Computed values

Formula & Space group & Functional & Average QTAIM atomic volume of Ir [Å^3] & Average QTAIM atomic volume of Sb [Å^3] \\
\hline
IrSb$_{2}$ & P2$_{1}$/c, monoclinic & r2SCAN meta-GGA & 21.6 & 22.8 \\